First-principles data

| Formula | Case | Functional | Remark | Result |
|---|---|---|---|---|
| Pt at the Σ5 (310)[001] symmetric tilt grain boundary in fcc Rh | one solute atom per 0.91 nm² | r²SCAN | not checked against measurements | segregation energy to the free surface, referenced to a substitutional solute in bulk Rh, most favourable site on either fracture surface (negative favours segregation) -0.36 eV |
| germanium at the coincidence-lattice interface of rhodium (111) with the (0001) face of β-phase Si3N4 | area per solute 1.56 nm², supercell with 25:3 surface cells, rotation angle 30°, in-plane strains in Si3N4 of 2% and 2% | r²SCAN | not checked against measurements; an idealized interface, with no sites tried inside the Si3N4; the host has moments that may be an artifact; the fracture surfaces are metastable | ΔE_seg^s, bulk Rh substitutional site → Rh fracture surface (negative if segregation is favored) -0.97 eV |